Calculated properties

Br overlayer of adatoms on Si-terminated Mo3Si(110), A = 1.35 nm² by rev-vdW-DF2 (remark: at best metastable in rev-vdW-DF2) → work function for an areal density of 11.8 adsorbates per nm² 5.38 eV, average Bader charge per adsorbate at a coverage of 11.8 nm⁻² -0.38 e
Zn grown pseudomorphically on Os(0001), 1 ML by r2SCAN+rVV10 → surface work function 4.73 eV, minimum first-layer–substrate Os distance 2.70 Å, Bader partial charge per atom in the first layer 0.14 e, absolute value of the Hirshfeld-projected spin moment per atom, top layer 0.00 μ_B